Calculated properties

[r2SCAN] Er4YAl15 [R-3m, #166]: superconducting temperature at other mu star without 4f moments (0.10) = 0.00 K, superconducting temperature at other mu star without 4f moments (0.16) = 0.00 K
[r2SCAN] TbNiGe3 [Cmmm, #65]: superconducting temperature at other mu star without 4f moments (0.10) = 0.93 K, superconducting temperature at other mu star without 4f moments (0.16) = 0.19 K
[r2SCAN] Pr3TiSb5 [P63/mcm, #193]: superconducting temperature at other mu star without 4f moments (0.10) = 0.73 K, superconducting temperature at other mu star without 4f moments (0.16) = 0.13 K
[r2SCAN] LiTbCu2P2 [P-3m1, #164]: superconducting temperature at other mu star without 4f moments (0.10) = 0.00 K, superconducting temperature at other mu star without 4f moments (0.16) = 0.00 K
[r2SCAN] SmNi4Si [Cmmm, #65]: superconducting temperature at other mu star without 4f moments (0.10) = 0.00 K, superconducting temperature at other mu star without 4f moments (0.16) = 0.00 K
[r2SCAN] PrCu4Al8 [I4/mmm, #139]: superconducting temperature at other mu star without 4f moments (0.10) = 0.00 K, superconducting temperature at other mu star without 4f moments (0.16) = 0.00 K
[r2SCAN] PrPd2As2 [I4/mmm, #139]: superconducting temperature at other mu star without 4f moments (0.10) = 1.8 K, superconducting temperature at other mu star without 4f moments (0.16) = 0.75 K
[r2SCAN] Ho2NiSn6 [Cmmm, #65]: superconducting temperature at other mu star without 4f moments (0.10) = 0.00 K, superconducting temperature at other mu star without 4f moments (0.16) = 0.00 K